DFT results

## Si₂Al (#123), with the lattice vectors of Ga₂Al
SCAN results
density of states within about 0.2 eV of the Fermi energy: 0.491 states/eV per atom

## Mo₃Nb (#63)
PBEsol results
density of states within about 0.2 eV of the Fermi energy: 0.469 states/eV per atom
shear modulus (VRH average): 110.9 GPa
Hill-averaged Young's modulus: 291.0 GPa
VRH Poisson's ratio: 0.311
polycrystalline longitudinal sound velocity: 6.360 km s⁻¹
speed of sound (shear waves, polycrystal): 3.329 km s⁻¹

## Al₂ZrTi (#99)
rev-vdW-DF2 results
density of states within about 0.2 eV of the Fermi energy: 0.857 states/eV per atom
average band velocity magnitude at E_F: 3.045 10⁵ m/s

## A15 Nb₃Si (#223)
rev-vdW-DF2 results
density of states within about 0.2 eV of the Fermi energy: 1.372 states/eV per atom

## NiPtCu₈ (#83), biaxial ε_∥ = -0.8%, (001) plane
HSE06 results
remark: doubtful
density of states within about 0.2 eV of the Fermi energy: 0.298 states/eV per atom

## IrLiIn₂ (#225)
r²SCAN results
density of states within about 0.2 eV of the Fermi energy: 0.348 states/eV per atom
average band velocity magnitude at E_F: 9.409 10⁵ m/s
direction-averaged Drude plasma frequency: 7.071 eV
ρ × λ (directional average): 9.724 10⁻¹⁶ Ω m²

## NbFeCoSi (#216)
LDA results
density of states within about 0.2 eV of the Fermi energy: 0.390 states/eV per atom
average band velocity magnitude at E_F: 2.417 10⁵ m/s
spin polarization near E_F: 70.88 %
maximum local spin moment: 1.027 μ_B

## ZrAuBr6 (P-1)
MS-B86bl results
density of states within about 0.2 eV of the Fermi energy: 0.559 states/eV per atom

## La₃Zr₂N₄ (#164)
LAK results
density of states within about 0.2 eV of the Fermi energy: 0.409 states/eV per atom

## ZrPdNiAl (#216)
r2SCAN+rVV10 results
density of states within about 0.2 eV of the Fermi energy: 0.705 states/eV per atom
average band velocity magnitude at E_F: 3.831 10⁵ m/s

## HgInSe (#187), with the lattice vectors of HgAlSe
MVS results
density of states within about 0.2 eV of the Fermi energy: 0.176 states/eV per atom

## Au₂AgSn (#6), with the lattice vectors of Au₂InSn
HLE17 results
density of states within about 0.2 eV of the Fermi energy: 0.343 states/eV per atom
average band velocity magnitude at E_F: 9.402 10⁵ m/s

## RhAl₃ (#63)
BEEF-vdW results
density of states within about 0.2 eV of the Fermi energy: 0.383 states/eV per atom

## HgMn₃STe₃ (#38), with the lattice vectors of HgZn₃STe₃
PBEsol results
density of states within about 0.2 eV of the Fermi energy: 0.607 states/eV per atom
spin polarization near E_F: -51.58 %
maximum local spin moment: 4.208 μ_B

## Sr₂CdCu (#160)
PBEsol results
density of states within about 0.2 eV of the Fermi energy: 0.711 states/eV per atom
average band velocity magnitude at E_F: 4.764 10⁵ m/s
shear modulus (VRH average): 7.63 GPa
Hill-averaged Young's modulus: 20.47 GPa
single-crystal elastic constant C11: 42.38 GPa
single-crystal elastic constant C12: 27.24 GPa

## LaYRhPd (#38)
OFR2 results
density of states within about 0.2 eV of the Fermi energy: 0.617 states/eV per atom
average band velocity magnitude at E_F: 4.248 10⁵ m/s

## DyIrSi₃ (#107)
PBEsol+U results
density of states within about 0.2 eV of the Fermi energy: 0.287 states/eV per atom
spin polarization near E_F: -2.52 %
maximum local spin moment: 4.938 μ_B
experiment: ordered moment = 8.7 μB (for Dy, average moment, incommensurate modulated structure, 161Dy Mossbauer)

## CaCu₄Bi₂ (#166)
PBEsol results
density of states within about 0.2 eV of the Fermi energy: 0.341 states/eV per atom

## Cu2Ga3 (P-3m1), +2.25% uniaxial strain along [0001]
r2SCAN+D3(BJ) results
density of states within about 0.2 eV of the Fermi energy: 0.337 states/eV per atom

## Na₂Rh (#225), at a pressure of 1 GPa
TASK results
density of states within about 0.2 eV of the Fermi energy: 1.492 states/eV per atom
average band velocity magnitude at E_F: 1.033 10⁵ m/s
spin polarization near E_F: -99.62 %
maximum local spin moment: 0.889 μ_B

## Pd3Al2 (I4/mmm)
r2SCAN+rVV10 results
density of states within about 0.2 eV of the Fermi energy: 0.305 states/eV per atom

## Cu4As (I4/m), -2.4% uniaxial strain along [110]
HSE06 results
density of states within about 0.2 eV of the Fermi energy: 0.236 states/eV per atom
strain energy per atom: 1.412 meV/atom
σ (uniaxial, tension positive): -0.831 GPa

## ScZr₄In (#65)
r²SCAN results
density of states within about 0.2 eV of the Fermi energy: 1.062 states/eV per atom
shear modulus (VRH average): 36.25 GPa
Hill-averaged Young's modulus: 94.76 GPa
VRH Poisson's ratio: 0.307
polycrystalline longitudinal sound velocity: 4.544 km s⁻¹
speed of sound (shear waves, polycrystal): 2.397 km s⁻¹

## ZrVC (#65)
r²SCAN results
density of states within about 0.2 eV of the Fermi energy: 0.622 states/eV per atom
direction-averaged Drude plasma frequency: 3.460 eV
ρ × λ (directional average): 13.65 10⁻¹⁶ Ω m²